Simulation summary

compound, symmetry, system, functional, remark, result, experimental value
rock-salt PbTe, Fm-3m, -, PBE0@PBE, -, calculated E_gap 1.59 eV, band gap 0.3 eV (298 K)
Ni5 Pd1(100), C2/m, film 18.6 angstroms in thickness, GGA-PBE, -, average nearest-neighbor distance 2.491 Å; vertical distance between the film's topmost and bottommost nuclei 16.65 Å; separation of the closest pair of atoms 2.444 Å, -
Cd1 Hg1 Te2, R3m, -, GGA-PBEsol, -, formation energy from the elements -0.26 eV per atom, -
Al1 Ga1 P2(11-20), P3m1, film 3.8 angstroms in thickness, SevenNet-0+D3(BJ) (machine-learned potential), -, E_surf 0.87 J m⁻², -
S5 Se1 Sn3, -, two-dimensional (2D) nanosheet, GGA-PBE, doubtful, ionization energy 6.70 eV, -
Al3 Li1, -, "(100) slab, around 10 angstroms thick, outermost aluminum swapped out for magnesium", GGA-PBE, -, average nearest-neighbor distance 2.804 Å; thickness between the outermost atoms 8.764 Å; nearest-neighbour separation between a substitutional atom and the host film 2.766 Å, -
calcite-type CoCO3, -, "neutral Co vacancy defect, 40-atom supercell", vdW-DF-C09, "doubtful: the moment doesn't fit the electron count, so bands are partly filled on this k-mesh", calculated E_LUMO − E_HOMO 0.000 eV, -
Ag1 I1 O4, I-42m, "Te at the I position, ε_biaxial = -1%, strain plane (001) in the ordered-cell basis, Te doping level 25%", GGA-PBE, -, a-axis length 5.168 Å; cell parameter along the c axis 7.843 Å; average nearest-neighbor distance at the 4-coordinate dopant site 1.861 Å; relative change in mean atomic volume 1.999 %, -
Te1 Zn1(10-10), P63mc, film 3.7 angstroms in thickness, GGA-PBEsol, -, E_surf 0.28 J m⁻², "Te1 Zn1 (F-43m): surface energy 0.56 J/m² ((110) face, fracture energy, fracture experiments)"
Hf1 N6 Zr5(010), C2/m, film 9.6 angstroms in thickness, GGA-PBE, -, vacuum work function 2.67 eV, -
Al4 As1 P3, P-43m, -, RPBE, -, reciprocal of the direction-averaged inverse hole effective mass 0.319 m_0, -
GaAlSb2, R3m, "(11-20) surface, 6.5 Å film", GGA-PBEsol, -, E_surf 0.62 J m⁻², -